Simulation summary

Compound & Space group & Method & Result \\
\hline
K$_4$NpPu$_3$O$_{12}$ & C2/m & r²SCAN shifted to the HSE06 gap & computed E$_{onset}$ − E$_g$ 0.09 eV; E$_{onset}$ (direct absorption, α = 10/μm) 2.36 eV; direct contribution to the absorption coefficient at 589 nm 4.3 per μm; photovoltaic efficiency limit of a 0.5 μm film from direct optical transitions 21.4 % \\
Ti6PtAs2 & P-62m & r²SCAN & maximum ρλ over the transport axes 32.4 ×10⁻¹⁶ Ω m² \\